| Compound | Symmetry | Functional | Result |
|---|---|---|---|
| MnRh4ZnGa2 | P4/mmm, No. 123 | r²SCAN | gallium 4s occupation number per atom 1.2; normalized first moment of the occupied Ga 4s projected density of states about E_F -7.40 eV; gallium 4p occupation number per atom 2.3; normalized first moment of the occupied Ga 4p projected density of states about E_F -3.95 eV |
| CeRhSi3 | I4mm, No. 107 | r²SCAN | total magnetic moment per atom 0.00 μB/atom |
| CoPdSe4 | P21/c, No. 14 | r²SCAN | ρλ along the worst axis 29.2 ×10⁻¹⁶ Ω m²; spin polarization of the current 47 % |
| Sc5Co2In4 | Pbam, No. 55 | r²SCAN | average volume per atom 19.7 Å^3/atom |
| EuMgF4 | Cmcm, No. 63 | r²SCAN | average volume per atom 13.4 Å^3/atom |
| C8H7IO2Ru | P-1, No. 2 | r2SCAN+rVV10 | I quadrupolar coupling constant C_Q (absolute value) 1125 MHz; highest pure quadrupole resonance frequency of iodine 337 MHz |
| EuCo2As2 | I4/mmm, No. 139 | r²SCAN | real part of the dielectric function at 633 nm -1.0; ε_2 at 633 nm 15 |
| BaPbPdF6 | Aea2, No. 41 | r²SCAN | electric field gradient (EFG) V_zz at barium nuclei -1.64 ×10²¹ V/m²; EFG asymmetry parameter η at the Ba site 0.44; Ba quadrupolar coupling constant C_Q (absolute value) 9.36 MHz; highest pure quadrupole resonance frequency of barium 4.83 MHz; electric field gradient (EFG) V_zz at lead nuclei 6.30 ×10²¹ V/m²; EFG asymmetry parameter η at the Pb site 0.78 |
| ZnNiAlO4 | C2/c | r2SCAN+U | C11 277 GPa; C12 174 GPa; C13 153 GPa; C22 276 GPa; C23 158 GPa; C33 274 GPa |
| KLiICl | P3m1, No. 156 | r2SCAN+rVV10 | enthalpy of formation -1.82 eV/atom |
| La5Sc4 | I4/mmm, No. 139 | r²SCAN | 5d-projected local density of states at the Fermi level per eV per lanthanum atom 1.20; 4f-projected local density of states at the Fermi level per eV per lanthanum atom 0.16; 3d-projected local density of states at the Fermi level per eV per scandium atom 1.06 |
| MnPt5Ga | P4/mmm, No. 123 | r²SCAN | intraband plasma frequency 5.34 eV; RMS Fermi velocity 4.91 ×10⁵ m/s; interconnect figure of merit ρλ 10.1 ×10⁻¹⁶ Ω m²; smallest intraband plasma frequency 4.73 eV; maximum plasma frequency 5.62 eV; ρλ product along the best axis 9.54 ×10⁻¹⁶ Ω m² |
| Ho6FeSb2 | P-62m, No. 189 | r2SCAN+rVV10 | net magnetic moment excluding 4f moments 0.12 μB per formula unit; μ₀M (excl. 4f moments) 0.006 T; degree of spin polarisation at the Fermi energy in per cent (4f moments omitted) 30 |
| Ti2Zn5Sn | Pbam | r²SCAN | Im ε_inter at ħω = 0.5 eV 32; Im ε_inter at ħω = 0.75 eV 27; Im ε_inter at ħω = 1 eV 22; Im ε_inter at ħω = 1.25 eV 17; Im ε_inter at ħω = 1.5 eV 17; Im ε_inter at ħω = 2 eV 20 |
| MgRu5Ga6 | Immm | r²SCAN | nearest-neighbour Ru–Ga distance 2.53 Å; nearest-neighbour Mg–Ga distance 2.74 Å |
| MgMnV2O6 | Cm, No. 8 | r2SCAN+U | hole effective mass along [010] 10 m0; effective hole mass along a direction tilted 3° from the c axis 15 m0 |